Computed values

Formula, Symmetry, System, Method, Remark, Result, experiment
monoclinic Au₃Ag₇, C2/m, "(100)-oriented surface, 7.9 Å film", HSE12s, doubtful: it includes the strain energy of another functional's geometry, surface energy γ 0.9 J/m², -
Sr3RhC3P2N, Pm, -, DFT-r2SCAN, -, V/N 22 Å³ per atom, -
L12 MnNi₃, Pm3̄m, "Si-for-Ni substitution, 1 in 24", PET-OMat-S (machine-learned potential), -, substitutional energy -1.3 eV, -
tetragonal Ca₂Pd₄SnSi₃, P4̄m2, "In-for-Sn substitution, 1 in 4", BLYP, doubtful: it includes the strain energy of another functional's geometry, substitutional energy -0.2 eV, -
trigonal Al₄TeSe₂S, P3m1, "I-for-S substitution, 1 in 4", DFT (LDA), doubtful: it includes the strain energy of another functional's geometry, substitutional energy 1.2 eV, -
BeTl₂SiTe₄, -, "(100)-oriented film, about 8 Å thick (on the ordered crystal's own axes)", DFT-HSE06, -, EA 4.7 eV, -
trigonal Nb₃Mn₈Ir, P3m1, "neutral Mn vacancy (site 2 of 4), 36-atom cell, from the pure elements", DFT-PBEsol, -, formation enthalpy 2.4 eV, -
rhombohedral Mg₄Au₃Bi, R3̄m, "Pt-for-Au substitution (8-fold site), 16.7% Pt", r2SCAN+SOC, -, "near-Fermi-level density of states (DOS, window half-width ≈ 0.4 eV) 0.295 states/eV per atom", -
LiNbO3-type ZnSnO3, R3c, "Ru substituting for Zn, 1 in 8", DFT-r2SCAN, -, computed largest E_g near the Fermi energy 2.050 eV; computed electronic gap between occupied and empty levels 0.000 eV, undoped ZnSnO3 (R3c): band gap = 3.4 eV
orthorhombic GeAs₂, Pbam, "2D sheet, 2 layers", HSE06+D3(BJ), -, EA 3.8 eV, -
orthorhombic K₂P₃, Fddd, "Sr-for-K substitution (8-fold site), 1 in 16", WC, doubtful: it includes the strain energy of another functional's geometry, substitutional energy -0.4 eV, -
trigonal Pt₃SeTe₅, P31m, "(101̄0)-oriented surface, 12.1 Å film", DFT-PBEsol, -, computed band gap 0.0 eV, -
half-Heusler TiNiSb, -, "(110)-oriented surface, 6.2 Å film", HISS, doubtful: it includes the strain energy of another functional's geometry, surface energy γ 1.4 J/m², -
MoGaO4, I41/a, -, MACE-MPA-0 (machine-learned potential), -, V/N 10 Å³ per atom, -
cubic MgZrRhIn, F4̄3m, -, LDA+SOC, -, hole conductivity effective mass (directional harmonic mean) 0.805 mₑ; G_VRH 51.20 GPa; Hill Young's modulus E_H 136.6 GPa; elastic stiffness constant C11 165.1 GPa; elastic stiffness constant C12 122.4 GPa, -
monoclinic CsCr₅S₈, C2/m, -, DFT-PBEsol, not the ground state, maximum local spin moment 2.767 μB, -